{"formula": "α-cristobalite SiO2(101) with a single-silanol surface concentration of 4.9 × 10¹⁴ cm⁻²", "case": "reaction Ga-O-H* + InMe3 → Ga-O-InMe2* + CH4 (next cycle's ligand exchange; following O-H* + GaMe3 → O-GaMe2* + CH4 and then O-GaMe2* + H2O → O-GaMe(OH)* + CH4 and then O-GaMe(OH)* + H2O → O-Ga(OH)2* + CH4; the grafted Ga is bonded to one O and one OH of the surface), computational cell spanning 1.63 nm^2", "xc": "HSE06-D3(BJ)//r²SCAN+rVV10", "remark": "r2SCAN+rVV10 missed its lab check on barriers; the reference surface relaxed to a lower form; the starting fragment isn't quite the equation's", "E(TS) − E(adsorbed reactants) [eV]": 0.47, "ΔE‡ relative to separated reactants [eV]": -0.57, "reverse energy barrier from the product state before desorption [eV]": 1.22}
{"formula": "otherwise H-passivated Ge(110) surface", "case": "reaction Si2Cl6(g) → Si2Cl5* + Cl* (dissociative adsorption) at two bonded surface atoms (bare Ge and bare Ge), 1.36 nm² simulation cell", "xc": "rev-vdW-DF2//r²SCAN+rVV10", "remark": "r2SCAN+rVV10 missed its lab check on barriers", "surface reaction barrier from the adsorbed reactant, E_act [eV]": 0.57, "apparent activation energy (TS relative to the separated reactants) [eV]": 0.15, "reverse activation energy [eV]": 1.28, "max(Ej − Ei) over all states i and later states j of the reaction path [eV]": 0.57}
{"formula": "β-Si3N4(0001) with 6.0 NH2 and 6.0 NH per nm²", "case": "etch step (*N)2(*NH)GeF + HF(g) + H2O(g) → (*N)2GeF2···*NH2 + H2O(g) (HF adding across the Ge-N back bond (to *NH), with H2O as the proton's relay; Ge in place of the reacting Si atom), 1.50 nm² cell", "xc": "HSE06-D3(BJ)//r²SCAN+rVV10", "remark": "r2SCAN+rVV10 missed its lab check on barriers; a proton is already shared or passed in the adsorbed state", "E(TS) − E(adsorbed reactants) [eV]": 1.26, "effective barrier (largest energy rise from an earlier to a later state along the pathway, including desorption) [eV]": 1.26}
{"formula": "(2×1) Si(100) with one hydrogen atom chemisorbed on each atom of the surface dimers", "case": "etch step (*Si)2(*SiH)SiH + HCl(g) → (*Si)2SiHCl + *SiH2 (HCl breaking the Si-Si dimer bond; doped with P; P in place of a subsurface Si, two bonds from the site), lateral cell size: 1.18 nm²", "xc": "HSE06-D3(BJ)//r²SCAN+rVV10", "remark": "r2SCAN+rVV10 missed its lab check on barriers; a state is metallic, and so sensitive to the k-mesh; for very heavy doping, and the dopant's effect is uncertain by about 0.1 eV; its electronic state is in doubt", "E(TS) − E(adsorbed reactants) [eV]": 1.43, "overall forward barrier (maximum energy rise between any two states in reaction order) [eV]": 1.43}
{"formula": "hydroxylated α-Al2O3(0001), with 15.3 bridging OH per nm²", "case": "reaction O-H* + SiF4 → O-SiF3* + HF (first ligand exchange), 1.37 nm² cell", "xc": "HSE06-D3(BJ)//r²SCAN+rVV10", "remark": "r2SCAN+rVV10 missed its lab check on barriers; a lower path may exist", "E(TS) − E(adsorbed reactants) [eV]": 0.38, "ΔE‡ relative to separated reactants [eV]": -0.41, "reverse activation barrier, highest minimum-to-saddle-point rise [eV]": 0.46, "effective barrier with desorption included (largest climb from any state to a later one along the reaction path) [eV]": 0.71}